DFT-PBEsol predicts that LuO<sub>2</sub> (space group C2/m) has a Lu-site bond length averaged over the 8 nearest neighbours of 2.362 Å.